Simulation summary

InGaZnO4 (amorphous, quench rate = 3 K/ps), Ga atom (bonded to 4 O; 4.00 Å from the defect) at an O vacancy holding one H (charge -1; as H on metal; the missing O was bonded to 2 In and 1 Ga; nearest metals Ga at 1.5 Å, In at 1.8 Å, In at 2.3 Å, Zn at 3.1 Å and Zn at 3.2 Å) by HSE06 on r²SCAN geometries (remark: such values missed their lab check; a learned potential made the glass; it may ionize in a larger cell; metals trap two of the electrons, and in HSE06 such forms are almost never as stable as charge +1) => gallium-71 quadrupolar coupling C_Q 17.0 MHz